Calculated properties

With r2SCAN+rVV10, we obtain for cubic Mo$_3$Zn$_2$N (P4$_1$32, #213) a net spin moment of 0.00 μB per atom.
Calculations on triclinic OsSb$_{16}$Si$_{16}$Te$_{47}$ (P1, #1) with r2SCAN+rVV10 yield a net spin moment of 0.00 μB per atom.
Calculations on wadsleyite (Mg$_2$SiO$_4$) (Imma, #74) with r²SCAN yield a net spin moment of 0.00 μB per atom.
Calculations on triclinic Ag$_2$Zn$_2$Mo$_3$O$_{12}$ (P1, #1) with r2SCAN+U yield a net spin moment of 0.00 μB per atom.
Calculations on orthorhombic Ta$_{13}$Sn$_3$ (Amm2, #38) with r²SCAN yield a net spin moment of 0.00 μB per atom.
With r²SCAN, we obtain for rhombohedral MgTiF$_6$ (R$\bar{3}$, #148) a net spin moment of 0.00 μB per atom.
Calculations on monoclinic Tl$_2$ThTe$_3$ (P2$_1$/m, #11) with r2SCAN+rVV10 yield a net spin moment of 0.00 μB per atom.
Calculations on triclinic Ge(CH$_5$PO$_3$N$_2$)$_3$(HPO$_3$)(NH$_2$)$_2$ (P1, #1) with HSE06+D3 yield a net spin moment of 0.00 μB per atom.